When Fe-doped 2H-MoS$_2$ monolayer (free-standing) with Fe replacing Mo and a neighbouring adsorbed H atom is calculated with r2SCAN+rVV10 (remark: a lower bound, as the guest's own compounds aren't counted; not checked against measurements), the Mo-rich neutral formation energy relative to bcc Fe for Fe and gas-phase H$_2$ for H is 3.49 eV and the S-rich neutral formation energy relative to bcc Fe for Fe and gas-phase H$_2$ for H is 0.72 eV.
We ran rev-vdW-DF2 on Ni substitutional at the W site of freestanding single-layer 2H-WSe$_2$ (remark: a lower bound, as the guest's own compounds aren't counted; not checked against measurements) and found that its E$_f$ (q = 0, W-rich, μ_Ni = μ(fcc Ni)) is 3.32 eV and its E$_f$ (q = 0, Se-rich, μ_Ni = μ(fcc Ni)) is 1.84 eV.
When an adatom of W on free-standing monolayer 2H-WS2 is calculated with rev-vdW-DF2 (remark: the same atoms are lower as another defect; not checked against measurements), the uncharged-defect formation energy (μ_W from bulk bcc W) is 6.29 eV, the formation energy of the neutral defect under W-rich conditions is 6.29 eV and the formation energy of the neutral defect under S-rich conditions is 8.78 eV.